Computed values

| Crystal | Symmetry | Functional | Remark | Maximum zone-center phonon frequency (no LO-TO splitting) [cm⁻¹] |
|---|---|---|---|---|
| WTiO4 | Pmc21 | PBEsol | without LO-TO splitting | 828 |